At the r²SCAN+U level, Ag₃Ni₃TeO₈ (C2/m) shows a g(E_F) of 0.22 per eV per atom. At the r2SCAN meta-GGA level, SrRhPF (P4/nmm) shows a R at λ = 450 nm of 30 %, a R at λ = 550 nm of 33 %, a R at λ = 633 nm of 26 % and a R at λ = 650 nm of 24 %. At the r2SCAN meta-GGA level, Sr3EuHf4O12 (Pm) shows a Eu atomic magnetic moment μ(Eu) of 6.73 μ_B. At the r2SCAN meta-GGA level, La3Ag2Sn (Cmmm) shows a volume scaling exponent of the magnetic moment of 0.82 and an inverse volume compressibility of 49.5 GPa. At the r²SCAN+rVV10 level, C₈H₉F₈N₄NiP (P4/nmm) shows an electron mass m* in the basal (ab) plane of 3.3 m0 and an electron effective mass along the c axis of 19 m0. At the r2SCAN meta-GGA level, MgTi₄Ru₅ (P4/mmm) shows a mean Bader atomic volume of magnesium of 5.3 Å³, a mean Bader atomic volume of titanium of 9.1 Å³ and a mean Bader atomic volume of ruthenium of 20.8 Å³. According to r²SCAN+rVV10, Y₄AsTe₂S (P2/m) has an elastic modulus c46 of 24.2 GPa. At the r2SCAN meta-GGA level, AlZr4N2S (P-6m2) shows a mean Bader atomic volume of aluminum of 24.8 Å³, a mean Bader atomic volume of zirconium of 13.8 Å³, a mean Bader atomic volume of nitrogen of 12.6 Å³ and a mean Bader atomic volume of sulfur of 20.3 Å³. At the r²SCAN+rVV10 level, Ra₂US₆ (P4₂/nmc) shows a calculated direct gap E_g^dir of 0.56 eV and a calculated band gap with SOC of 0.39 eV. At the r2SCAN meta-GGA level, MnPd₇Au₄ (P-1) shows a magnitude of the Mn spin magnetic moment with spin-orbit coupling of 4.28 μ_B. According to r2SCAN meta-GGA, cubic silver niobium oxide has a V_zz at the Ag nucleus of 0.00 ×10²¹ V/m², a V_zz at the Nb nucleus of 0.00 ×10²¹ V/m², a V_zz at the O nucleus of 0.34 ×10²¹ V/m², a η_Q(O) of 0.00, an O NQCC (absolute value) of 0.212 MHz and a highest pure quadrupole resonance frequency of oxygen of 0.064 MHz. When YScO3 (amorphous) is measured, the band gap is 6.0 eV (film). At the HSE06 hybrid DFT level, yttrium scandate (Imma) shows a calculated VBM–CBM gap of 5.22 eV.